DFT results

formula & symmetry & system & method & remark & result \\
\hline
GaTlSSe & #156 & - & PBE+D3(BJ)-ATM & - & enthalpy of formation -0.35 eV/atom \\
SnCsI2Br perovskite & #123 & uniaxial strain ∥ [100]: -1.5% & PET-MAD-S 1.6 (machine-learned potential) & - & frequency of the lowest Γ-point optical mode (negative values denote imaginary frequencies) 12.22 cm⁻¹ \\
Hf3ZrO8 & Pmm2 & - & WC & doubtful & hole effective mass mh* harmonically averaged over directions 1.242 m_e \\
MnPtO4 & #65 & - & GGA-PBE & - & volume per atom 10.3 Å^3/atom \\
Cu2CaO2 & #141 & uniaxial strain ∥ [110]: -0.8% & r²SCAN & - & ΔE vs. the undeformed cell 0.234 meV per atom; σ (uniaxial, tension positive) -0.516 GPa \\
Pd2PtCoSi4 & #6 & uniaxial strain ∥ [010]: +2% & GGA-PBE & - & DOS near EF (about ±0.2 eV) 0.255 states/eV per atom \\
GaCrF5 & #71 & - & GGA-PBEsol & doubtful & lattice constant a 3.788 angstrom; average nearest-neighbor distance 1.914 angstrom \\
Ag3CsO2 & #164 & (0001) biaxial strain, ε = -1.6% & PET-OMat-S (machine-learned potential) & - & ΔE vs. the undeformed cell 2.209 meV per atom; mean in-plane stress σ∥ (positive = tensile) -0.831 GPa \\
B5P3As2 & #160 & uniaxial strain ∥ [0001]: +1.5% & PET-OMAD-S (machine-learned potential) & - & volume per atom 12.5 Å^3/atom \\
Cd6As3Sb & R-3m & - & LDA & - & enthalpy of formation 0.16 eV/atom \\
Zr2CaSrO6 & #65 & - & GGA-PBEsol & doubtful: it includes the strain energy of another functional's geometry & energy difference ΔE with respect to the P4/mmm phase -69.00 meV per atom \\
Al2Sc3InN6 & #156 & - & PET-MAD-S 1.6 (machine-learned potential) & - & enthalpy of formation -1.45 eV/atom \\